{"compound": "RuIrCu", "space_group": "P4/nmm", "method": "GGA-PBEsol", "ΔH_f [eV atom⁻¹]": 0.05}
{"compound": "CsNa2Bi", "space_group": "R-3m", "system": "neutral Cs vacancy, 32-atom cell, from the pure elements", "method": "HSE06", "remark": "doubtful: it includes the strain energy of another functional's geometry", "formation enthalpy [eV]": 1.54}
{"compound": "Ti2ZnAl", "space_group": "P4/mmm", "system": "(110) surface, 3.9 Å film", "method": "LDA", "electron work function [eV]": 3.48}
{"compound": "CrTa2NbC4", "space_group": "R3m", "system": "Sn incorporated on the Nb sublattice (SnNb), 1 in 4", "method": "GGA-PBEsol", "remark": "doubtful: this method may have relaxed the cell to another structure than the given one", "mean density of states in a window of roughly ±0.4 eV centred on E_F [states/eV per atom]": 0.450, "spin polarisation in the vicinity of the Fermi level [%]": 9.33, "net μ_spin per cell [Bohr magnetons]": 3.328, "highest spin magnetic moment among all atomic sites [Bohr magnetons]": 1.404}
{"compound": "Na3MoCl6", "space_group": "P-31c", "method": "DSH", "computed widest band gap in the vicinity of the Fermi level [eV]": 6.439, "computed electronic gap between occupied and empty levels [eV]": 6.439, "highest spin magnetic moment among all atomic sites [Bohr magnetons]": 2.396}
{"compound": "HfZrS3Te", "space_group": "P2/m", "method": "HSE06+D3(BJ)", "computed electronic gap between occupied and empty levels [eV]": 0.095}
{"compound": "Ni3Fe2Cu3", "space_group": "Cmmm", "method": "GGA-PBEsol", "average nearest-neighbor distance around Fe (CN = 12) [Å]": 2.499}
{"compound": "TaCo5Al4", "space_group": "P4/mmm", "system": "(110)-oriented surface, 7.9 Å film", "method": "GGA-PBEsol", "surface energy per unit area [J m-2]": 2.54}